DFT results

| Crystal | System | Method | Remark | Result |
|---|---|---|---|---|
| In-Ga-Zn oxide (amorphous, 2:1:1 metal atomic ratio) | Zn atom (neighbours O at 1.89, 1.90 and 1.97 Å; nearest metal In at 2.97 Å; 1.92 Å from the defect) at an O vacancy (charge +1; the missing O was bonded to 3 In and 1 Zn; nearest metals Zn at 1.9 Å, In at 2.0 Å, In at 2.4 Å, In at 2.7 Å and Zn at 3.5 Å) | HSE06 on r2SCAN geometries | a learned potential made the glass; this form is never the stable one in HSE06 | s-projected atomic spin population (PAW sphere) 0.012 electrons; np↑ − np↓ within the atomic PAW sphere 0.027 electrons; d-orbital spin population in the atom's PAW sphere 0.013 electrons |
| In-Ga-Zn oxide (amorphous, 1:3:2 metal atomic ratio) | In atom (neighbours O at 2.10, 2.17, 2.23, 2.25, 2.33 and 2.33 Å; nearest metal Zn at 3.27 Å; 5.01 Å from the defect) at an O vacancy (charge +1; the missing O was bonded to 2 Ga and 1 Zn; nearest metals Ga at 1.7 Å, Ga at 1.7 Å, Zn at 2.6 Å, Ga at 3.3 Å and Zn at 3.5 Å) | r2SCAN | a learned potential made the glass; this form is never the stable one in HSE06 | s-projected atomic spin population (PAW sphere) 0.003 electrons; np↑ − np↓ within the atomic PAW sphere 0.002 electrons; d-orbital spin population in the atom's PAW sphere 0.001 electrons |
| am-InGaZnO4 | Zn atom (neighbours O at 1.92, 1.96 and 1.99 Å; H at 2.11 Å; nearest metal In at 2.79 Å; 2.11 Å from the defect) at an O vacancy holding one H (charge 0; as H on metal; the missing O was bonded to 1 In and 3 Zn; nearest metals In at 1.6 Å, Zn at 2.2 Å, Zn at 2.3 Å, Zn at 3.0 Å and In at 3.2 Å) | LAK on r2SCAN geometries | a learned potential made the glass; it may ionize in a larger cell; this form is never the stable one in HSE06 | s-projected atomic spin population (PAW sphere) 0.031 electrons; np↑ − np↓ within the atomic PAW sphere 0.034 electrons; d-orbital spin population in the atom's PAW sphere 0.012 electrons |
| amorphous In-Ga oxide (In:Ga = 1:5) | O atom (neighbours Ga at 1.82 Å (which has 3 O), Ga at 2.04 Å (5 O), In at 2.14 Å (5 O); 3.03 Å from the defect) at an O vacancy (charge +1; the missing O was bonded to 3 Ga; nearest metals Ga at 1.8 Å, Ga at 2.2 Å, Ga at 2.4 Å, Ga at 3.4 Å and Ga at 3.5 Å) | r2SCAN | a learned potential made the glass; this form is never the stable one in HSE06 | s-projected atomic spin population (PAW sphere) 0.004 electrons; np↑ − np↓ within the atomic PAW sphere 0.060 electrons |
| amorphous In-Ga-O with In:Ga = 1:1 | O atom (neighbours In at 2.10 Å (which has 7 O), In at 2.10 Å (5 O), In at 2.17 Å (4 O), In at 2.28 Å (7 O); 2.95 Å from the defect) at an O vacancy (charge +1; the missing O was bonded to 3 In and 1 Ga; nearest metals Ga at 2.1 Å, In at 2.1 Å, In at 2.3 Å, In at 2.5 Å and Ga at 3.3 Å) | HSE06 on r2SCAN geometries | a learned potential made the glass; this form is never the stable one in HSE06 | s-projected atomic spin population (PAW sphere) 0.008 electrons; np↑ − np↓ within the atomic PAW sphere 0.053 electrons |
| In-Ga-Zn oxide (amorphous, 3:1:1 metal atomic ratio) | O atom (neighbours Zn at 2.02 Å (which has 4 O), In at 2.10 Å (5 O), In at 2.32 Å (6 O), In at 2.57 Å (7 O); 2.91 Å from the defect) at an O vacancy (charge +1; the missing O was bonded to 2 In and 1 Ga; nearest metals Ga at 1.9 Å, In at 2.2 Å, In at 2.6 Å, In at 3.5 Å and In at 3.7 Å) | LAK on r2SCAN geometries | a learned potential made the glass; it may ionize in a larger cell; this form is never the stable one in HSE06 | s-projected atomic spin population (PAW sphere) 0.007 electrons; np↑ − np↓ within the atomic PAW sphere 0.039 electrons |
| amorphous Ga-Zn-O with Ga:Zn = 2:1 | Ga atom (neighbours O at 1.81, 1.84, 1.89, 2.01 and 2.34 Å; nearest metal Zn at 2.86 Å; 4.71 Å from the defect) at an O vacancy (charge +1; the missing O was bonded to 2 Ga and 1 Zn; nearest metals Ga at 1.4 Å, Ga at 1.8 Å, Zn at 2.6 Å, Ga at 3.5 Å and Zn at 3.6 Å) | r2SCAN | a learned potential made the glass; this form is never the stable one in HSE06 | s-projected atomic spin population (PAW sphere) 0.004 electrons; np↑ − np↓ within the atomic PAW sphere 0.004 electrons; d-orbital spin population in the atom's PAW sphere 0.001 electrons |
| In-Ga-Zn oxide (amorphous, 1:1:2 metal atomic ratio) | H atom (neighbours Zn at 1.69 Å (which has 3 O), Zn at 1.74 Å (4 O), In at 2.42 Å (4 O); nearest O at 2.71 and 2.74 Å) at an O vacancy holding one H (charge 0; as H on metal; the missing O was bonded to 1 In and 3 Zn; nearest metals Zn at 1.7 Å, In at 1.9 Å, Zn at 2.1 Å, Zn at 2.6 Å and Zn at 3.5 Å) | r2SCAN | a learned potential made the glass; it may ionize in a larger cell; this form is never the stable one in HSE06 | s-projected atomic spin population (PAW sphere) 0.029 electrons |
| In-Ga-Zn oxide (amorphous, 2:2:1 metal atomic ratio) | In atom (neighbours O at 2.08, 2.09, 2.18, 2.27, 2.27 and 2.27 Å; H at 2.35 Å; nearest metal In at 3.16 Å; 2.35 Å from the defect) at interstitial H (charge 0; as H on metal; nearest metals In at 2.3 Å, Ga at 2.3 Å, In at 2.4 Å, Ga at 2.4 Å and Ga at 2.9 Å) | LAK on r2SCAN geometries | a learned potential made the glass; this form is never the stable one in HSE06 | s-projected atomic spin population (PAW sphere) -0.005 electrons; np↑ − np↓ within the atomic PAW sphere -0.004 electrons; d-orbital spin population in the atom's PAW sphere 0.002 electrons |
| amorphous Ga-Zn-O with Ga:Zn = 1:5 | Zn atom (neighbours O at 1.99, 2.06, 2.13 and 2.19 Å; H at 1.79 Å; nearest metal Zn at 2.86 Å; 1.79 Å from the defect) at interstitial H (charge 0; as H on metal; nearest metals Zn at 1.7 Å, Zn at 1.8 Å, Zn at 2.4 Å, Zn at 2.7 Å and Zn at 3.4 Å) | LAK on r2SCAN geometries | a learned potential made the glass; the structure isn't a minimum in HSE06; this form is never the stable one in HSE06 | s-projected atomic spin population (PAW sphere) -0.001 electrons; np↑ − np↓ within the atomic PAW sphere 0.004 electrons; d-orbital spin population in the atom's PAW sphere 0.035 electrons |
| amorphous Ga-Zn-O with Ga:Zn = 1:2 | O atom (neighbours Ga at 1.86 Å (which has 3 O), Zn at 1.94 Å (4 O), Zn at 1.95 Å (4 O); 3.47 Å from the defect) at an O vacancy holding one H (charge 0; as H on metal; the missing O was bonded to 1 Ga and 2 Zn; nearest metals Zn at 1.4 Å, Zn at 2.0 Å, Ga at 2.6 Å, Ga at 3.2 Å and Zn at 3.5 Å) | HSE06 on r2SCAN geometries | a learned potential made the glass; this form is never the stable one in HSE06 | s-projected atomic spin population (PAW sphere) 0.006 electrons; np↑ − np↓ within the atomic PAW sphere 0.075 electrons |
| amorphous In-Ga-Zn oxide (In:Ga:Zn = 1:3:6) | H atom (neighbours In at 1.76 Å (which has 4 O), Zn at 1.91 Å (4 O); nearest O at 2.34 and 2.77 Å) at an O vacancy holding one H (charge 0; as H on metal; the missing O was bonded to 1 In and 2 Zn; nearest metals Zn at 1.8 Å, In at 2.2 Å, Zn at 2.5 Å, Zn at 2.8 Å and Zn at 3.0 Å) | LAK on r2SCAN geometries | a learned potential made the glass; it may ionize in a larger cell; this form is never the stable one in HSE06 | s-projected atomic spin population (PAW sphere) 0.002 electrons |
| In-Ga-Zn oxide (amorphous, 2:1:2 metal atomic ratio) | O atom (neighbours Ga at 1.84 Å (which has 3 O), Zn at 2.01 Å (4 O), In at 2.23 Å (5 O), Ga at 2.31 Å (5 O); 2.82 Å from the defect) at an O vacancy (charge +1; the missing O was bonded to 2 Ga and 1 Zn; nearest metals Ga at 1.6 Å, Ga at 1.9 Å, Zn at 2.1 Å, Zn at 3.0 Å and In at 3.2 Å) | HSE06 on r2SCAN geometries | a learned potential made the glass; this form is never the stable one in HSE06 | s-projected atomic spin population (PAW sphere) 0.005 electrons; np↑ − np↓ within the atomic PAW sphere 0.048 electrons |
| amorphous Ga-Zn-O with Ga:Zn = 1:1 | Zn atom (neighbours O at 1.93, 1.94, 1.96 and 2.28 Å; nearest metal Zn at 2.84 Å; 2.06 Å from the defect) at an O vacancy (charge +1; the missing O was bonded to 1 Ga and 3 Zn; nearest metals Zn at 1.9 Å, Zn at 2.0 Å, Zn at 2.1 Å, Ga at 2.1 Å and Ga at 3.2 Å) | HSE06 on r2SCAN geometries | a learned potential made the glass; this form is never the stable one in HSE06 | s-projected atomic spin population (PAW sphere) 0.016 electrons; np↑ − np↓ within the atomic PAW sphere 0.017 electrons; d-orbital spin population in the atom's PAW sphere 0.006 electrons |
| In-Ga-Zn oxide (amorphous, 1:4:1 metal atomic ratio) | Zn atom (neighbours O at 1.98, 2.02, 2.07, 2.09 and 2.26 Å; nearest metal Zn at 2.87 Å; 4.93 Å from the defect) at an O vacancy (charge +1; the missing O was bonded to 1 In and 2 Ga; nearest metals In at 1.4 Å, Ga at 1.8 Å, Ga at 3.2 Å, Ga at 3.3 Å and Ga at 3.4 Å) | LAK on r2SCAN geometries | a learned potential made the glass; this form is never the stable one in HSE06 | s-projected atomic spin population (PAW sphere) 0.003 electrons; np↑ − np↓ within the atomic PAW sphere 0.003 electrons; d-orbital spin population in the atom's PAW sphere 0.002 electrons |
| amorphous Ga-Zn-O with Ga:Zn = 5:1 | H atom (neighbours Zn at 1.64 Å (which has 3 O); nearest O at 2.26 and 2.38 Å; H at 2.12 Å) with the most spin in its sphere at an O vacancy holding two H (charge +1; as two H on metals; the missing O was bonded to 2 Ga and 2 Zn; nearest metals Ga at 2.0 Å, Zn at 2.0 Å, Zn at 2.3 Å, Ga at 2.4 Å and Ga at 3.3 Å) | LAK on r2SCAN geometries | a learned potential made the glass; this form is never the stable one in HSE06 | s-projected atomic spin population (PAW sphere) 0.208 electrons |
| amorphous In-Ga-Zn oxide (In:Ga:Zn = 3:2:1) | In atom (neighbours O at 2.02, 2.06, 2.15 and 2.17 Å; H at 2.40 Å; nearest metal In at 3.20 Å; 2.4 Å from the defect) at an O vacancy holding one H (charge 0; as H on metal; the missing O was bonded to 2 In, 1 Ga and 1 Zn; nearest metals Ga at 1.9 Å, In at 2.4 Å, Zn at 2.5 Å, In at 2.6 Å and In at 3.6 Å) | r2SCAN | a learned potential made the glass; it may ionize in a larger cell; this form is never the stable one in HSE06 | s-projected atomic spin population (PAW sphere) 0.002 electrons; np↑ − np↓ within the atomic PAW sphere 0.005 electrons; d-orbital spin population in the atom's PAW sphere 0.003 electrons |
| In-Ga-Zn oxide (amorphous, 4:1:1 metal atomic ratio) | In atom (neighbours O at 2.17, 2.19, 2.19, 2.27, 2.29 and 2.33 Å; nearest metal Zn at 2.89 Å; 4.27 Å from the defect) at an O vacancy (charge +1; the missing O was bonded to 3 In; nearest metals In at 1.8 Å, In at 2.3 Å, In at 2.7 Å, In at 3.8 Å and In at 3.9 Å) | r2SCAN | a learned potential made the glass; it may ionize in a larger cell; this form is never the stable one in HSE06 | s-projected atomic spin population (PAW sphere) 0.009 electrons; np↑ − np↓ within the atomic PAW sphere 0.001 electrons; d-orbital spin population in the atom's PAW sphere 0.000 electrons |
| amorphous In-Zn-O with In:Zn = 1:5 | O atom (neighbours Zn at 2.00 Å (which has 4 O), Zn at 2.01 Å (4 O), In at 2.14 Å (5 O), In at 2.21 Å (4 O); 2.61 Å from the defect) at an O vacancy (charge +1; the missing O was bonded to 2 In and 2 Zn; nearest metals In at 2.0 Å, Zn at 2.1 Å, In at 2.5 Å, Zn at 2.6 Å and Zn at 3.4 Å) | HSE06 on r2SCAN geometries | a learned potential made the glass; it may ionize in a larger cell; this form is never the stable one in HSE06 | s-projected atomic spin population (PAW sphere) 0.008 electrons; np↑ − np↓ within the atomic PAW sphere 0.055 electrons |
| amorphous In-Ga-Zn oxide (In:Ga:Zn = 5:1:6) | H atom (neighbours Zn at 1.65 Å (which has 3 O), In at 1.88 Å (5 O); nearest O at 2.44 and 2.66 Å) at an O vacancy holding one H (charge 0; as H on metal; the missing O was bonded to 1 In and 3 Zn; nearest metals Zn at 1.9 Å, Zn at 2.0 Å, In at 2.2 Å, Zn at 2.2 Å and Zn at 3.1 Å) | LAK on r2SCAN geometries | a learned potential made the glass; it may ionize in a larger cell; this form is never the stable one in HSE06 | s-projected atomic spin population (PAW sphere) 0.006 electrons |
| amorphous In-Zn-O with In:Zn = 5:1 | In atom (neighbours O at 2.10, 2.15, 2.16, 2.16 and 2.19 Å; nearest metal In at 2.93 Å; 2.15 Å from the defect) at an O vacancy (charge +1; the missing O was bonded to 4 In; nearest metals In at 1.9 Å, In at 2.1 Å, In at 2.4 Å, In at 2.9 Å and In at 3.7 Å) | HSE06 on r2SCAN geometries | a learned potential made the glass; it may ionize in a larger cell; this form is never the stable one in HSE06 | s-projected atomic spin population (PAW sphere) 0.020 electrons; np↑ − np↓ within the atomic PAW sphere 0.019 electrons; d-orbital spin population in the atom's PAW sphere 0.009 electrons |
| amorphous In-Ga-Zn oxide (In:Ga:Zn = 1:1:4) | Zn atom (neighbours O at 1.90, 2.00, 2.01, 2.10 and 2.49 Å; nearest metal Zn at 2.77 Å; 4.0 Å from the defect) at an O vacancy (charge +1; the missing O was bonded to 2 Ga and 1 Zn; nearest metals Ga at 1.6 Å, Zn at 1.8 Å, Ga at 2.0 Å, Ga at 3.3 Å and Ga at 3.4 Å) | r2SCAN | a learned potential made the glass; it may ionize in a larger cell; this form is never the stable one in HSE06 | s-projected atomic spin population (PAW sphere) 0.005 electrons; np↑ − np↓ within the atomic PAW sphere 0.003 electrons; d-orbital spin population in the atom's PAW sphere 0.000 electrons |
| In-Ga-Zn oxide (amorphous, 3:1:2 metal atomic ratio) | In atom (neighbours O at 2.10, 2.16, 2.18, 2.19 and 2.20 Å; nearest metal Ga at 2.97 Å; 2.5 Å from the defect) at an O vacancy (charge +1; the missing O was bonded to 1 In, 1 Ga and 2 Zn; nearest metals Zn at 2.1 Å, Zn at 2.1 Å, In at 2.5 Å, Ga at 2.9 Å and Ga at 3.2 Å) | LAK on r2SCAN geometries | a learned potential made the glass; it may ionize in a larger cell; this form is never the stable one in HSE06 | s-projected atomic spin population (PAW sphere) 0.006 electrons; np↑ − np↓ within the atomic PAW sphere 0.002 electrons; d-orbital spin population in the atom's PAW sphere 0.002 electrons |
| amorphous In-Zn-O with In:Zn = 1:2 | In atom (neighbours O at 2.13, 2.13, 2.17, 2.20, 2.25 and 2.35 Å; nearest metal Zn at 3.11 Å; 5.24 Å from the defect) at an O vacancy holding one H (charge 0; as H on metal; the missing O was bonded to 3 Zn; nearest metals Zn at 1.6 Å, Zn at 1.7 Å, Zn at 2.8 Å, Zn at 3.1 Å and In at 3.2 Å) | HSE06 on r2SCAN geometries | a learned potential made the glass; this form is never the stable one in HSE06 | s-projected atomic spin population (PAW sphere) 0.001 electrons; np↑ − np↓ within the atomic PAW sphere 0.000 electrons; d-orbital spin population in the atom's PAW sphere 0.000 electrons |
| In-Ga-Zn oxide (amorphous, 2:1:3 metal atomic ratio) | O atom (neighbours Zn at 1.92 Å (which has 4 O), In at 2.03 Å (4 O), In at 2.09 Å (6 O); 3.18 Å from the defect) at an O vacancy (charge +1; the missing O was bonded to 1 In and 2 Zn; nearest metals Zn at 1.6 Å, In at 2.0 Å, Zn at 2.5 Å, Zn at 3.3 Å and Zn at 3.4 Å) | HSE06 on r2SCAN geometries | a learned potential made the glass; the structure isn't a minimum in HSE06; it may ionize in a larger cell; this form is never the stable one in HSE06 | s-projected atomic spin population (PAW sphere) 0.007 electrons; np↑ − np↓ within the atomic PAW sphere 0.071 electrons |
| amorphous Ga2O3 | Ga atom (neighbours O at 1.85, 1.85 and 1.87 Å; H at 1.59 Å; nearest metal Ga at 2.98 Å; 1.59 Å from the defect) at an O vacancy holding two H (charge +1; as one H on metal and a hydroxyl; the missing O was bonded to 3 Ga; nearest metals Ga at 1.9 Å, Ga at 1.9 Å, Ga at 2.5 Å, Ga at 3.3 Å and Ga at 3.5 Å) | HSE06 on r2SCAN geometries | a learned potential made the glass; this form is never the stable one in HSE06 | s-projected atomic spin population (PAW sphere) 0.006 electrons; np↑ − np↓ within the atomic PAW sphere 0.005 electrons; d-orbital spin population in the atom's PAW sphere 0.000 electrons |
| In-Ga-Zn oxide (amorphous, 1:2:1 metal atomic ratio) | O atom (neighbours Ga at 1.84 Å (which has 4 O), Ga at 1.96 Å (3 O), Zn at 2.10 Å (4 O), Ga at 2.33 Å (5 O); 2.71 Å from the defect) at an O vacancy (charge +1; the missing O was bonded to 1 In and 2 Ga; nearest metals Ga at 1.7 Å, In at 2.7 Å, Ga at 2.9 Å, Ga at 3.0 Å and Zn at 3.1 Å) | LAK on r2SCAN geometries | a learned potential made the glass; this form is never the stable one in HSE06 | s-projected atomic spin population (PAW sphere) 0.006 electrons; np↑ − np↓ within the atomic PAW sphere 0.051 electrons |